We ran RPBE on CsRbCl2 [P4/mmm] (+2% biaxial strain in the (001) plane, other dimensions held) and found that its electron band mass is 0.38 m_e.